First-principles data

- InTe, sheet: PBE+D3(BJ) mean in-plane stiffness (2D Young's modulus) 43.80 N/m
- Mo2S3Se, two-dimensional crystal: PET-OMAD-S (machine-learned potential) mean in-plane stiffness (2D Young's modulus) 113.7 N/m
- GeSb2STe3, sheet: PET-OMat-S (machine-learned potential) mean in-plane stiffness (2D Young's modulus) 54.22 N/m
- InGaS2, two-dimensional crystal: PBE mean in-plane stiffness (2D Young's modulus) 62.88 N/m
- Sc2SSeTe, two-dimensional crystal: PBEsol mean in-plane stiffness (2D Young's modulus) 79.67 N/m
- SnSSe, sheet: PBE mean in-plane stiffness (2D Young's modulus) 60.24 N/m
- As2S3, sheet: PBE mean in-plane stiffness (2D Young's modulus) 35.89 N/m
- ZrSe2, sheet: PBEsol mean in-plane stiffness (2D Young's modulus) 64.37 N/m
- ZrSnP2Cl2, two-dimensional crystal: r2SCAN mean in-plane stiffness (2D Young's modulus) 38.28 N/m
- HfSe2, two-dimensional crystal: PBEsol mean in-plane stiffness (2D Young's modulus) 69.92 N/m
- PtS2, two-dimensional crystal: GFN1-xTB (tight binding) mean in-plane stiffness (2D Young's modulus) 50.73 N/m
- PbBr2, two-dimensional crystal: PET-OMAD-S (machine-learned potential) mean in-plane stiffness (2D Young's modulus) 12.52 N/m
- PbF2, two-dimensional crystal: PBEsol mean in-plane stiffness (2D Young's modulus) 30.19 N/m
- WMoS4, two-dimensional crystal: PBE mean in-plane stiffness (2D Young's modulus) 131.2 N/m
- HgZnCl4, sheet: PBEsol mean in-plane stiffness (2D Young's modulus) 18.97 N/m
- PtSSe, sheet: PBE mean in-plane stiffness (2D Young's modulus) 67.83 N/m
- CdI2, two-dimensional crystal: PET-MAD-S 1.6 (machine-learned potential) mean in-plane stiffness (2D Young's modulus) 22.83 N/m
- In2SeS, two-dimensional crystal: PBEsol mean in-plane stiffness (2D Young's modulus) 52.03 N/m
- CdBr2, sheet: PBE mean in-plane stiffness (2D Young's modulus) 22.18 N/m
- MoSe2, two-dimensional crystal: PET-OMat-S (machine-learned potential) mean in-plane stiffness (2D Young's modulus) 91.86 N/m
- GaTe, two-dimensional crystal: PET-OMAD-S (machine-learned potential) mean in-plane stiffness (2D Young's modulus) 54.19 N/m
- HgZnI4, sheet: PET-MAD-S 1.6 (machine-learned potential) (remark: doubtful: it relaxed to a cell whose proportions differ from the given one's by over 8%) mean in-plane stiffness (2D Young's modulus) 15.28 N/m
- WSe2, two-dimensional crystal: SCAN mean in-plane stiffness (2D Young's modulus) 128.6 N/m
- HfTiSeSTe2, two-dimensional crystal: PBEsol mean in-plane stiffness (2D Young's modulus) 47.71 N/m
- NbO2, two-dimensional crystal: SevenNet-0 (machine-learned potential) mean in-plane stiffness (2D Young's modulus) 109.6 N/m
- BiSbTe3, two-dimensional crystal: PBE mean in-plane stiffness (2D Young's modulus) 51.77 N/m
- As, two-dimensional crystal: SevenNet-l3i5 (machine-learned potential) mean in-plane stiffness (2D Young's modulus) 28.85 N/m
- PbI2, sheet: PBE mean in-plane stiffness (2D Young's modulus) 13.35 N/m
- InS, two-dimensional crystal: PET-OMat-S (machine-learned potential) mean in-plane stiffness (2D Young's modulus) 50.01 N/m
- Bi2Te3, two-dimensional crystal: PET-MAD-S 1.6 (machine-learned potential) mean in-plane stiffness (2D Young's modulus) 42.06 N/m
- AlSe, two-dimensional crystal: r2SCAN mean in-plane stiffness (2D Young's modulus) 35.33 N/m
- PtO2, sheet: r2SCAN mean in-plane stiffness (2D Young's modulus) 141.7 N/m